Calculated properties

[DFT-r2SCAN] AgGeS₂ (Pmn2₁, no. 31): theoretical bandgap energy = 0.00 eV
[DFT-HSE06] Ag₂CdSe₂SnTe₂ (Fmm2, no. 42): theoretical bandgap energy = 0.41 eV
[DFT-HSE06] PdTe₈V₄ (R3̄m, no. 166): theoretical bandgap energy = 0.00 eV
[DFT-r2SCAN] AlIrLaZn (R3m, no. 160): theoretical bandgap energy = 0.00 eV
[DFT-HSE06] K2Tl2Se2S (C2/m): theoretical bandgap energy = 0.44 eV
[DFT-HSE06] CsNpBS4 (P21/m): theoretical bandgap energy = 1.63 eV
[DFT-r2SCAN] LaFe6Al6 (Immm): theoretical bandgap energy = 0.00 eV
[DFT-HSE06] CoH₈Li₅ (Cmmm, no. 65): theoretical bandgap energy = 3.58 eV